1. In4HgSe3 (Pmn2_1): DFT-HSE06 electronic density of states near the Fermi level (within about 0.4 eV) 0.043 states/eV per atom